First-principles data

compound, system, method, remark, thermochemical onset at 0 K [eV]
gas-phase ion-pair formation e⁻ + PMe2(tBu) → PMe(tBu)⁺ + CH3⁻ + e⁻, -, ωB97M-V//ωB97X-D3(BJ), not checked against measurements, 10.28
gas-phase dissociative ionization e⁻ + B(NMe2) → B + NMe2⁺ (rearranged) + 2 e⁻, -, r2SCAN-D4//ωB97X-D3(BJ), not checked against measurements, 10.96
gas-phase ion-pair formation e⁻ + MoCl3(NCMe)2 → MoCl3(NCMe)⁻ (rearranged) + MeCN⁺ + e⁻, NCMe: acetonitrile, ωB97M-V//ωB97X-D3(BJ), not checked against measurements, 10.44
the gas-phase dissociative electron attachment e⁻ + TiCl4(AsH3) → TiCl3(AsH3) + Cl⁻, -, CCSD(T)//ωB97X-D3(BJ), not checked against measurements; some of this molecule's thresholds have a large triples correction, -0.09
electron-induced dipolar dissociation of gaseous VCl3(NiPr2) into Cl⁻ and rearranged VCl2(NiPr2)⁺, -, B2GP-PLYP-D3(BJ)//ωB97X-D3(BJ), not checked against measurements; spin-contaminated; a ground state's spin is unsure; an electronic state is unsure, 7.60
gas-phase ion-pair formation e⁻ + GaH2(hmds) → GaH(hmds)⁺ + H⁻ + e⁻, hmds: bis(trimethylsilyl)amido, B2GP-PLYP-D3(BJ)//ωB97X-D3(BJ), not checked against measurements, 8.63
gas-phase ion-pair formation e⁻ + Sc(OH)(OEt)2 → Sc(OEt)2⁺ + OH⁻ + e⁻, -, CCSD(T)//ωB97X-D3(BJ), not checked against measurements, 9.36
gas-phase dissociative electron attachment e⁻ + TiCp(NH2)2 → Ti(NH2)2⁻ + Cp, -, CCSD(T)//ωB97X-D3(BJ), not checked against measurements; spin-contaminated, 3.97
polar dissociation of an isolated ZrF4(CO) molecule to ZrF4⁻ and CO⁺ by electron impact, -, CCSD(T)//ωB97X-D3(BJ), not checked against measurements, 13.73
the gas-phase dissociative ionization e⁻ + SiF3(NMe2) → SiF3 + NMe2⁺ (rearranged) + 2 e⁻, -, CCSD(T)//ωB97X-D3(BJ), not checked against measurements, 10.33
gas-phase dissociative electron attachment e⁻ + RuH(iPr-amd)(CO)2 → RuH(iPr-amd)(CO)⁻ + CO, "iPr-amd: N,N'-diisopropylacetamidinato", PBE0-D3(BJ)//ωB97X-D3(BJ), not checked against measurements, 0.98
gas-phase dissociative electron attachment e⁻ + SbH(iPr)2 → SbH(iPr)⁻ + iPr, -, ωB97M-V//ωB97X-D3(BJ), not checked against measurements, 0.99